Computed values

Calculations on S_F in C17H10AgF5N4O2 (P-1, #2) (Wyckoff site 2i, x = 0.39, y = 0.67, z = 0.2) with r2SCAN+rVV10 with HSE06 band edges yield a N_unpaired (q = +1) of 0.00, a N_unpaired (q = 0) of 1 and a N_unpaired (q = -1) of 0.00. Calculations on V_Zr in La2Zr2O7 (Fd-3m, #227) with r2SCAN with HSE06 band edges yield a N_unpaired (q = +4) of 0.00, a N_unpaired (q = +1) of 1, a N_unpaired (q = -1) of 1, a N_unpaired (q = -2) of 0.00 and a N_unpaired (q = -4) of 0.00. Calculations on Mg_Y in delafossite YCuO2 (R-3m, #166) with r2SCAN with HSE06 band edges (remark: further charges may be stable) yield a N_unpaired (q = 0) of 1 and a N_unpaired (q = -1) of 0.00. With r2SCAN with HSE06 band edges, we obtain for P on S's site in HP2-SiS2 (P21/c) (site 4e at 0.41 0.14 0.58) a N_unpaired (q = +1) of 0.00, a N_unpaired (q = 0) of 1 and a N_unpaired (q = -1) of 0.00.